We ran ωB97M-V//r2SCAN+rVV10 on the reaction Ge-H* + GeCl4 → Ge-GeCl3* + HCl on Ge(100)-2×1:H, with a single H on every dimer atom (1.28 nm² supercell) (remark: not checked against measurements) and found that its energy of the separated products relative to the separated reactants is -0.52 eV.

When the reaction O-H* + ZrCp(NMe2)3 → O-Zr(C5H5)(NMe2)2* + HNMe2 (first ligand exchange) on amorphous HfO$_{2}$ surface bearing 6.7 OH groups per nm² (1.19 nm² surface cell) is calculated with rev-vdW-DF2//r2SCAN+rVV10 (remark: not checked against measurements; one patch of a glass that a learned potential made; other bonds change too), the overall reaction energy, from separated reactants to separated products is -1.32 eV, the energy of the adsorbed products relative to the separated reactants, before desorption is -1.79 eV and the E$_{des}$ of the gaseous product is 0.48 eV.

We ran rev-vdW-DF2 on decomposition of adsorbed CH$_{2}$C(CH$_{2}$)NC to adsorbed CH$_{2}$CCH$_{2}$ and adsorbed CN on Ni/Si-terminated NiSi(111) (remark: not checked against measurements) and found that its reaction energy at infinite separation of the adsorbed species is -0.20 eV.

When the reaction O-H* + HfI4 → O-HfI3* + HI on amorphous MoO$_{3}$ slab with a surface OH density of 4.1 per nm², modeling the native oxide on molybdenum (1.46 nm² supercell) is calculated with r2SCAN+rVV10 (remark: not checked against measurements; a structure isn't fully relaxed; one patch of a glass that a learned potential made), the energy of the separated products relative to the separated reactants is -0.75 eV and the product desorption energy is 0.46 eV.

We ran rev-vdW-DF2 on the elementary step CHCCC* + * → CHC* + C2* on Ru(0001) (remark: not checked against measurements) and found that its reaction energy at infinite separation of the adsorbed species is -0.20 eV.

When CCCCC(ads) → CCCC(ads) + C(ads) on Si-terminated NbSi$_{2}$(10$\bar{1}$2) is calculated with RPBE//rev-vdW-DF2 (remark: not checked against measurements), the reaction energy at infinite separation of the adsorbed species is -0.35 eV.

We ran RPBE//r2SCAN+rVV10 on the reaction SiMe3(NMe2) → SiMe3* + NMe2* (SiMe3(NMe2) = (dimethylamino)trimethylsilane) on bare WC(0001), ending in W (0.88 nm² supercell) (remark: not checked against measurements) and found that its ΔE$_{rxn}$ (separated reactants → adsorbed products, surface annealed) is 0.07 eV.

We ran optB88-vdW//rev-vdW-DF2 on the reaction SiClN(CH3)2* → SiN(CH3)2* + Cl* on Si-terminated ZrSi2(021) (axes c < a < b) (remark: not checked against measurements) and found that its reaction energy at infinite separation of the adsorbed species is -0.73 eV.

We ran r2SCAN+rVV10//rev-vdW-DF2 on the Langmuir–Hinshelwood step Zn(C$_{2}$H$_{5}$)(a) + H(a) → Zn(a) + C$_{2}$H$_{6}$(a) on the (110) face of Mo (remark: this method puts whole depositions too far uphill) and found that its reaction energy at infinite separation of the adsorbed species is 0.09 eV.

We ran RPBE//rev-vdW-DF2 on decomposition of adsorbed CH$_{3}$NH$_{2}$ to adsorbed CH$_{3}$ and adsorbed NH$_{2}$ on Co/Si-terminated CoSi(100) (remark: not checked against measurements) and found that its reaction energy at infinite separation of the adsorbed species is -0.29 eV.

We ran rev-vdW-DF2 on *SiFCH3 → *SiCH3 + *F on TaSi2(10-12) (Si-terminated) (remark: not checked against measurements) and found that its reaction energy at infinite separation of the adsorbed species is -0.34 eV.

When the reaction O-H* + O-AlCl2* → (O)2AlCl* + HCl (later ligand exchange; following O-H* + AlCl3 → O-AlCl2* + HCl; the grafted Al is bonded to one O and two OH of the surface) on (0001)-oriented α-Al$_{2}$O$_{3}$ with a hydroxylated surface, 15.3 bridge-bonded OH per nm² (1.37 nm² surface cell) is calculated with r2SCAN+rVV10 (remark: not checked against measurements), the reaction energy ΔE$_{r}$ to the isolated products is 0.87 eV, the energy of reaction to the separated products, best of the sites examined is 0.79 eV, the reaction energy to the adsorbed products, before desorption is 0.40 eV and the E$_{des}$ of the gaseous product is 0.47 eV.

When AlCl3F* -> AlCl2F* + Cl* on γ-TiAl(110) with Al termination is calculated with r2SCAN+rVV10//rev-vdW-DF2 (remark: this method puts whole depositions too far uphill; the slab's lower magnetic state isn't used), the reaction energy at infinite separation of the adsorbed species is -0.16 eV.

When the etch step (*N)2SnF2 + H2O(g) → (*N)SnF2(OH) + *NH (H2O breaking the Sn-N back bond; once the site has reacted with 1 HF; Sn in place of the reacting Si atom; the site also has a dative bond to *NH2) on β-Si3N4(0001) with 6.0 NH2 and 6.0 NH per nm² (1.50 nm² cell) is calculated with r2SCAN+rVV10 (remark: not checked against measurements; other bonds change too), the reaction energy at the most favourable site found (product relative to separated reactants) is -0.73 eV.

We ran optB88-vdW//r2SCAN+rVV10 on the reaction [C4H9S]* + MoO2Cl2 → Cl* + [C4H9S]MoO2Cl at a full inhibitor layer of butanethiol (bound by BuSH → C4H9S* + ½ H2; 5.4 per nm²), less one molecule per cell, on clean Pt(111) surface (1.67 nm² supercell) (remark: not checked against measurements; the separated products may be too high) and found that its energy of the separated products relative to the separated reactants is 1.44 eV.

When Ti(NH$_{2}$)Cl$_{2}$* → Ti(HCl)(NH)Cl* on N/Ti-terminated TiN(100) is calculated with optB88-vdW//rev-vdW-DF2 (remark: this method puts whole depositions too far uphill), the reaction energy at infinite separation of the adsorbed species is 2.49 eV.

When the decomposition of surface-bound SiBr$_{3}$CH$_{3}$ to surface-bound SiBr$_{3}$ and CH$_{3}$ on silicon-terminated tetragonal MoSi$_{2}$(112) is calculated with optB88-vdW//rev-vdW-DF2 (remark: not checked against measurements), the reaction energy at infinite separation of the adsorbed species is -1.18 eV.

We ran ωB97M-V//r2SCAN+rVV10 on the reaction NH2* + BuPO3H2 → O2P(OH)Bu* + NH3 (BuPO3H2 = butylphosphonic acid) on AlN(0001) with 3/4 ML NH$_{2}$ and 1/4 ML NH$_{3}$ on the top-layer Al atoms (1.00 nm² supercell) (remark: not checked against measurements; the polar slab has an unscreened field) and found that its energy of the separated products relative to the separated reactants is -1.17 eV.

We ran rev-vdW-DF2 on the surface reaction cyclo[C(CH$_{2}$CH$_{3}$)(SiI)CHCHCHCH](ads) → EtCp(ads) + SiI(ads) on Ru/Si-terminated RuSi(110) (CsCl structure) (remark: not checked against measurements) and found that its reaction energy at infinite separation of the adsorbed species is 0.09 eV.

When the reaction H* + H* → H2(g) (recombinative desorption) at neighbouring atoms of two dimers in one row (Ge-H and Ge-H) on otherwise clean germanium(001)-2×1 with one carbon atom bonded to the first atom as its dimer partner (2.56 nm² surface cell) is calculated with r2SCAN+rVV10 (remark: not checked against measurements; a structure isn't fully relaxed; its electronic state is in doubt), the reaction energy to the adsorbed products, before desorption is 1.24 eV.

We ran RPBE//r2SCAN+rVV10 on the reaction O-H* + O-HfCl3* → (O)2HfCl2* + HCl (later ligand exchange; following O-H* + HfCl4 → O-HfCl3* + HCl; the grafted Hf is bonded to one O and one OH of the surface) on amorphous SiO$_{2}$ surface bearing 4.1 OH groups per nm² (1.45 nm² surface cell) (remark: not checked against measurements; one patch of a glass that a learned potential made) and found that its reaction energy ΔE$_{r}$ to the isolated products is 0.14 eV, its reaction energy to the adsorbed products, before desorption is 0.50 eV and its E$_{des}$ of the gaseous product is -0.36 eV.

We ran optB88-vdW//r2SCAN+rVV10 on the reaction Ru(tmm)(CO)3 → Ru(tmm)(CO)2* + CO* (Ru(tmm)(CO)3 = tricarbonyl(trimethylenemethane)ruthenium) at a full inhibitor layer of 3-hexyne (bound by hexyne → C6H9* + ½ H2; 3.4 per nm²) on bare Co(0001) (1.47 nm² cell) (remark: not checked against measurements) and found that its reaction energy from the separated reactants to the adsorbed products is -0.43 eV.

We ran r2SCAN+rVV10//rev-vdW-DF2 on the reaction Ir(chd)* → Ir* + chd* on Ir(111) (chd: 1,3-cyclohexadiene) (remark: this method puts whole depositions too far uphill) and found that its reaction energy at infinite separation of the adsorbed species is 0.46 eV.

We ran rev-vdW-DF2//r2SCAN+rVV10 on the reaction HfCl4 → HfCl3* + Cl* at a full inhibitor layer of butanethiol (bound by BuSH → C4H9* + S* + ½ H2; 2.7 per nm²), less one molecule per cell, on clean W(110) surface (1.48 nm² supercell) (remark: not checked against measurements) and found that its reaction energy from the separated reactants to the adsorbed products is -2.34 eV.

When the reaction of adsorbed MoO$_{2}$(NH) to form adsorbed MoO(OH)N at the molybdenum/nitrogen-terminated (001) face of beta-phase Mo$_{2}$N is calculated with r2SCAN+rVV10//rev-vdW-DF2 (remark: this method puts whole depositions too far uphill), the reaction energy at infinite separation of the adsorbed species is 0.42 eV.

When the elementary step CH$_{3}$CH(CH$_{3}$)NC(CH$_{3}$)NC(CH$_{3}$)$_{2}$O* + * → CH$_{3}$CH(CH$_{3}$)NC(CH$_{3}$)N* + CH$_{3}$C(CH$_{3}$)O* on Cu(111) is calculated with r2SCAN+rVV10//rev-vdW-DF2 (remark: not checked against measurements), the reaction energy at infinite separation of the adsorbed species is 0.41 eV.

When the reaction SnH3* + H* → SnH2* + H2(g) (elimination from an adsorbed fragment; the group's H leaves with the other site's H) at neighbouring atoms of two dimers in one row (Ge-SnH3 and Ge-H) on Si(001)-(2×1):H surface, apart from the reacting sites (2.36 nm² surface cell) is calculated with HSE06-D3(BJ)//r2SCAN+rVV10 (remark: not checked against measurements; the path's product lies well above the lowest), the reaction energy ΔE$_{r}$ to the isolated products is 1.79 eV.

We ran r2SCAN+rVV10//rev-vdW-DF2 on the reaction C2H2* → 2 CH* on Si/Ti-terminated Ti5Si3(0001) (remark: not checked against measurements; run without spin, with rev-vdW-DF2's change with spin added; the program warned about an electronic state) and found that its reaction energy at infinite separation of the adsorbed species is 0.40 eV.

When the reaction O-H* + Ru(PhEt)(Et-chd) → O-Ru(PhEt)(Et-chd·H)* (Ru(PhEt)(Et-chd) = (1-ethyl-1,4-cyclohexadiene)(ethylbenzene)ruthenium) on Cu$_{2}$O(100) with 5.6×10¹⁴ cm⁻² bridging OH (copper native oxide model) (1.43 nm² supercell) is calculated with r2SCAN+rVV10 (remark: not checked against measurements), the reaction energy from the separated reactants to the adsorbed products is -0.58 eV.

When the elementary step CH$_{3}$CH$_{2}$CH$_{3}$* + * → CH$_{3}$CH$_{2}$CH$_{2}$* + H* on tetragonal WSi$_{2}$(112) with Si termination is calculated with RPBE//rev-vdW-DF2 (remark: not checked against measurements), the reaction energy at infinite separation of the adsorbed species is -0.69 eV.

When the surface reaction CH$_{3}$NH$_{2}$(a) → CH$_{3}$(a) + NH$_{2}$(a) on Si-terminated MnP-structured RhSi(011) (axes b < a < c) is calculated with rev-vdW-DF2 (remark: not checked against measurements), the reaction energy at infinite separation of the adsorbed species is -0.66 eV.

We ran optB88-vdW//rev-vdW-DF2 on SiCl$_{3}$CH$_{3}$* → CH$_{3}$* + SiCl$_{3}$* over the Si-terminated (011) facet of PtSi (b < a < c) (remark: not checked against measurements) and found that its reaction energy at infinite separation of the adsorbed species is -1.22 eV.